DFT (PBEsol) gives Sn replacing Bi in BiInC3N6 (R3c, No. 161) (sublattice concentration 1/4) a net μ_spin per cell of 1 μB and a maximum local spin moment of 0.158 μB.
PBE+D3(BJ) gives Si substituting for Sb (site 3 of 3) in BiSb3Te6 (Cm) (1 in 9) (remark: doubtful) a net μ_spin per cell of 0.477 μB and a maximum local spin moment of 0.035 μB.
HSEsol predicts that a neutral H interstitial defect in carbon (Fmmm, No. 69) (periodic cell with 24 atoms) (remark: doubtful) has a net μ_spin per cell of 1 μB.
DFT (r2SCAN) gives a neutral Sn vacancy defect in ordered Sn0.5Si0.5O2 (C2221, No. 20) (periodic cell with 24 atoms) a net μ_spin per cell of 4 μB and a maximum local spin moment of 0.667 μB.